compound, space group, system, theory, remark, result
CsCl-type PdIn, -, "under uniaxial strain of -3% in the [110] direction, other dimensions fixed", PBEsol, -, DOS within ~0.2 eV of E_F 0.327 states/eV per atom; average Fermi velocity 10.86 10⁵ m/s; energy relative to the unstrained structure 11.52 meV atom⁻¹; axial stress under uniaxial loading (tensile positive) -7.008 GPa
Pb6HgZnS8, P2/m, -, SevenNet-l3i5 (machine-learned potential), -, compression modulus 29 GPa
PtNi3Ge4, "Pmc2_1, #26", [100] axis strained uniaxially by +4.5%, LDA, -, d_max from Ge to its first coordination shell 2.989 Å; ⟨ε_⊥⟩ -1.653 %
V6GaGe, "Pm-3, #200", under biaxial strain of +1% in the (001) plane, MACE-MPA-0 (machine-learned potential), -, energy relative to the unstrained structure 1.192 meV atom⁻¹; ⟨σ_∥⟩ (tension positive) 1.540 GPa
ordered Sn0.25Ge0.375Si0.375, "Pm, #6", -, HSE06, "doubtful: the step to a band edge, which was taken from another method's bands, may not hold here", computed direct band gap 0.552 eV
TaSbO5, "I4mm, #107", under an applied pressure of 10 GPa, PBE, -, atomic volume 17.3 A^3/atom
WSeTe, P63mc, -, TPSS, doubtful: it includes the strain energy of another functional's geometry, E_f -0.27 eV/atom
SnGeSeTe, Pm, +1.8% shear strain between [100] and [010], LDA, doubtful: the gap is so narrow that the bands may be inverted, electron effective mass m* 0.19 m0
NbW4Ge3Si7, "Cm, #8", -, PBEsol, -, E_f -0.35 eV/atom
Ge2SnTiO6, "P4/mmm, #123", -, PBE, -, modulus of rigidity (Hill average) 74.86 GPa; isotropic Young's modulus in the Voigt–Reuss–Hill (VRH) scheme 195.5 GPa; C11 268.6 GPa; C12 136.4 GPa; C13 104.0 GPa
LiCu6Cd, "P4/mmm, #123", -, PET-OMat-S (machine-learned potential), -, compression modulus 102 GPa
FeCo2Ni, P4/mmm, -1% biaxial strain in the (100) plane, revTPSS, -, net spin moment 1.63 Bohr magnetons per atom